HSE run on cubic ZnTe, P atom occupying a Te lattice site complexed with a missing Te atom (P_Te–v_Te) (remark: P_Te–v_Te can rearrange into a lower defect; v_Te can rearrange into a lower defect) finished: pair binding energy for p-type limit, EF = Ev (energy cost of separating the pair) = 0.69 eV, pair binding energy for EF = Ev + Eg/2 (energy cost of separating the pair) = 0.59 eV, pair binding energy for neutral defects (energy cost of separating the pair) = 1.02 eV